Simulation summary

According to transition-state theory on ωB97M-V//r2SCAN+rVV10, the reaction Co(C5H5)* + H2 → CoH(C5H5)* + H* (with that H on an atom that held the fragment) on O-Co(C₅H₅)*-modified a-SiO₂ (4.1 OH per square nanometre), the chemisorbed product of O-H* + CoCp2 → O-Co(C₅H₅)* + CpH (lateral cell area 1.45 nm², under 10 Pa of gas) (remark: not checked against measurements; a spin crossing wasn't calculated; an unconfirmed saddle; one patch of a glass that a learned potential made; the precursor's own reaction is doubtful; the slab has a lower form; with estimated vibrations) has a decadic logarithm of the rate coefficient in s⁻¹ for reaction out of the adsorbed state at 250 °C of 2.3.